Simulation summary

r²SCAN predicts that Ti₂Ge (I4/mmm, #139) has a ρ(300 K) of 49.8 μΩ·cm.

PBEsol gives Ti2Si (P-62m) a ρ(300 K) of 27.8 μΩ·cm.

PBEsol predicts that CaPdAlSi₂ (I4̄m2, #119) has a ρ(300 K) of 14.3 μΩ·cm.

PBEsol predicts that TaZr3CN3 (Pmm2) (on the lattice of HfZr3CN3) has a ρ(300 K) of 26.4 μΩ·cm.